ordered Hf$_{0.75}$Zr$_{0.25}$Fe (110) surface [P4/mmm], 8.8 Å film by PBEsol -> surface formation energy 2.42 J/m2
RbNaO (100) surface [P4/nmm], 4.0 Å film by BLYP+D3(BJ) (remark: doubtful: it includes the strain energy of another functional's geometry) -> surface formation energy 0.64 J/m2
TaPt$_{3}$Ni (001) surface [C2/c], 6.7 Å film by r2SCAN -> surface formation energy 2.11 J/m2
Pt$_{8}$PdCu$_{2}$ (100) surface [C2/m], 13.4 Å film by vdW-DF-cx (remark: doubtful: it includes the strain energy of another functional's geometry) -> surface formation energy 2.49 J/m2
Mn4FePtNi4 [P4/m], (110) surface, 18.8 Å film by WC (remark: doubtful: it includes the strain energy of another functional's geometry) -> surface formation energy 2.50 J/m2
BiInSe3 [Pnma], (100) surface, 9.8 Å film by PET-MAD-S 1.6 (machine-learned potential) -> surface formation energy 0.33 J/m2
Cs2HgF6 [Fm-3m], (110) surface, 9.6 Å film by PBEsol -> surface formation energy 0.11 J/m2
Y$_{5}$Bi$_{4}$S (110) surface [I4/m], 13.6 Å film by r2SCAN -> surface formation energy 0.81 J/m2